DFT results

Q: What does r2SCAN give for KNa3TcO5 [C2/m, #12]?
A: The E_f is -1.78 eV/atom.

Q: What does r2SCAN give for MgNi2As [Cmcm, #63]?
A: The real relative permittivity (n² − k²) at 633 nm is -3.2 and the imaginary part of the dielectric function at 633 nm is 16.

Task: estimate the r2SCAN shifted to the HSE06 gap result for Na4MgH6 [Cc, #9].
Answer: static index of refraction (electronic only) 1.65, optical dielectric constant 2.71, real refractive index (589 nm) 1.70, birefringence in the long-wavelength limit 0.008, optical anisotropy Δn (589 nm) 0.010 and Abbe value 18

Q: What does r2SCAN give for Sr3Y2UN6 [C2/m, #12]?
A: The distance to the convex hull is 0.0 meV per atom, the atomisation energy per atom is 5.51 eV/atom, the mass per unit volume is 6.53 g/cm3 and the ΔHf (incl. SOC) is -1.541 eV/atom.

Q: What does r2SCAN give for YCuW2O8 [P-1, #2]?
A: The me* (DOS) is 3.1 mₑ, the conduction-band effective DOS at 300 K is 1.4e+20 per cm³, the E_CB2 − E_CB1 is 0.50 eV, the valence-band hole effective mass is 3.8 mₑ, the valence-band density-of-states effective mass is 3.6 mₑ and the effective valence band density of states (300 K) is 1.7e+20 per cm³.

Q: What does r2SCAN give for Ta2NbFe9 [R-3m, #166]?
A: The EFG Vzz (Ta) is 7.72 ×10²¹ V/m², the ηQ(Ta) is 0.00, the magnitude of the Ta quadrupole coupling constant is 592 MHz, the maximum tantalum nuclear quadrupole resonance (NQR) frequency is 127 MHz, the EFG Vzz (Nb) is 7.42 ×10²¹ V/m² and the ηQ(Nb) is 0.00.

Task: estimate the r2SCAN result for CaCd5O6 [C2/m].
Answer: ΔE(VB1–VB2) 0.03 eV

Q: What does r2SCAN give for Sr2Zn3In4Ga [P-4m2, #115]?
A: The resistivity–mean free path product along the worst axis is 27.0 ×10⁻¹⁶ Ω m².

Q: What does r2SCAN give for Ca2Ti3O8 [P63mc, #186]?
A: The ΔE(VB1–VB2) is 0.00 eV.

Task: estimate the r2SCAN+rVV10 result for C7H9CuMo3N5O10 [P21/m, #11].
Answer: V/N 10.7 Å^3/atom

Q: What does r2SCAN give for SrCu4F12 [Im-3, #204]?
A: The Cu–F nearest-neighbor distance is 1.93 Å and the Sr–F nearest-neighbor distance is 2.61 Å.

Task: estimate the r2SCAN result for BaPd2InSn [P4/nmm].
Answer: volume-normalised absorption cross-section of a small spherical particle in water over 400–700 nm 35 μm²/μm³ and volume-normalised absorption cross-section of a small spherical particle in water over 700–1350 nm 4.0 μm²/μm³